Calculated properties

Formula, Space group, System, Functional, Density of states within about 0.2 eV of the Fermi energy [states/eV per atom]
ZrNbAlC, P-6m2, "(11-20) surface, 7.9 Å film", r2SCAN, 0.519
orthorhombic MgTi4N5 (magnesium titanium nitride), #71, -, PBEsol, 0.313